Computed values

Q: What does DFT (r2SCAN) give for an In atom (bonded to 6 O; 3.61 Å from the defect) at an O vacancy with one H 3.9 Å away (charge -1; as H on metal; the missing O was bonded to 1 In and 3 Zn; the metals nearest to the vacant site are Zn at 1.5 Å, Zn at 1.7 Å, Zn at 1.8 Å, Zn at 2.6 Å and Zn at 2.9 Å) in a-In-Zn-O (cation ratio In:Zn = 1:3) (remark: such values missed their lab check, which had only other elements; a learned potential made the glass; metals trap two of the electrons, and in HSE06 such forms are almost never as stable as charge +1)?
A: The quadrupole coupling C_Q of ¹¹⁵In is 143 MHz and the field-gradient asymmetry η is 0.11.

Q: What does LAK on r²SCAN geometries give for an In atom (bonded to 5 O and 1 H; to 6 O without the defect; 2.16 Å from the defect) at an O vacancy holding one H (charge +1; as H on metal; the missing O was bonded to 2 In and 1 Ga; nearest metals In at 1.8 Å, In at 2.2 Å, Ga at 2.8 Å, In at 3.2 Å and In at 3.6 Å) in amorphous In-Ga-Zn oxide (In:Ga:Zn = 10:1:1) (remark: such values missed their lab check, which had only other elements; a learned potential made the glass)?
A: The quadrupole coupling C_Q of ¹¹⁵In is 228 MHz.

Task: estimate the HSE06 on r²SCAN geometries result for an In atom (bonded to 5 O; 3.90 Å from the defect) at an O vacancy holding two H (charge +2; as one H on metal and a hydroxyl; the missing O was bonded to 2 In, 1 Ga and 1 Zn; nearest metals In at 2.2 Å, Zn at 2.2 Å, In at 2.3 Å, Ga at 2.3 Å and In at 3.4 Å) in a-InGaZnO (In:Ga:Zn = 5:1:3) (remark: such values missed their lab check, which had only other elements; a learned potential made the glass).
Answer: quadrupole coupling C_Q of ¹¹⁵In -164 MHz

Task: estimate the LAK on r²SCAN geometries result for an In atom (bonded to 5 O; to 4 O without the defect; 3.61 Å from the defect) at interstitial H (charge -1; as a hydroxyl; nearest metals In at 2.6 Å, In at 2.7 Å, In at 2.8 Å, In at 3.5 Å and In at 3.6 Å) in In2O3 in the amorphous state (remark: such values missed their lab check, which had only other elements; a learned potential made the glass; the structure isn't a minimum in HSE06; it may ionize in a larger cell; metals trap two of the electrons, and in HSE06 such forms are almost never as stable as charge +1; includes a lasting rearrangement of the glass).
Answer: quadrupole coupling C_Q of ¹¹⁵In -200 MHz